DFT results

Formula & Space group & Case & Functional & Result & measured \\
\hline
Cu2AgSbS4 & I-42m & - & HSE06 + spin-orbit coupling & electron effective mass 0.16 m_e & - \\
K2Zn(SO4)2·6H2O Tutton salt & - & - & r2SCAN shifted to the HSE06 gap & refractive index at long wavelengths 1.50; electronic permittivity 2.26; refractive index at 589 nm 1.51; birefringence at long wavelengths 0.011; birefringence at 589 nm 0.012; Abbe number 85 & refractive index 1.4969 (at 589 nm, greatest principal value, 298 K), size of the birefringence 0.0194 (monoclinic Tutton's salt, single crystal, at 589 nm) \\
CsKHfS3 & C2/c & - & HSE06 & computed band gap 3.21 eV & - \\
CsTlGe2F6 & C2/c & - & r²SCAN & computed least direct gap with spin-orbit coupling 3.62 eV & - \\
PuLi5Se4 & Immm & - & r²SCAN & magnetic moment 0.00 μB/atom & - \\
Sn3Bi2Te6 & R-3m & - & r2SCAN+rVV10 & electron effective mass 0.26 m_e & - \\
Mo3Dy2Si4 & P21/c & - & r²SCAN & interband ε2 (3 eV) 16; interband ε2 (5 eV) 10 & - \\
TaNb6Rh2 & C2/m & - & r²SCAN & nearest neighbours (Nb–Nb) 2.77 Å; nearest neighbours (Ta–Rh) 2.77 Å & - \\
V2Rh3Pd & Cmmm & - & r²SCAN & formation energy -0.36 eV/atom & - \\
ordered SrPt2Sb0.5As1.5 & P-4m2 & - & r²SCAN & quadrupole coupling size (Sb) 190 MHz; highest NQR line (Sb) 57.1 MHz & - \\
FeAgZn4 & P4/mmm & - & r2SCAN + spin-orbit coupling & spin magnetisation 0.37 T & - \\
BiNb3P6O24 & R3 & - & r²SCAN & nearest neighbours (P–O) 1.49 Å; nearest neighbours (Nb–O) 1.95 Å; nearest neighbours (Bi–O) 2.30 Å & - \\
Al2Rb2Si3O10 & Fdd2 & - & r²SCAN & shear modulus 23.1 GPa; Young's modulus 55.3 GPa; Poisson ratio 0.20; density 2.97 g/cm³; hydrostatic bulk modulus 30.0 GPa; universal anisotropy index 1.1 & - \\
MgRhGe & Pnma & - & r²SCAN & states at the Fermi level 0.38 per eV per atom & - \\
Ru3LaSi2 & P6/mmm & 99Ru Mössbauer spectroscopy & r²SCAN & isomer shift against Ru metal (Ru) -0.42 mm/s; quadrupole coupling (Ru) 0.58 mm/s; field gradient Vzz (Ru) 7.48 ×10²¹ V/m²; field gradient's asymmetry (Ru) 0.82 & - \\
AuAsO2 & C2 & - & r2SCAN+rVV10 & elastic constant (C44) 15.7 GPa; elastic constant (C55) 12.4 GPa; elastic constant (C66) 34.0 GPa; elastic constant (C15) 0.4 GPa; elastic constant (C25) 3.4 GPa; elastic constant (C35) -0.3 GPa & - \\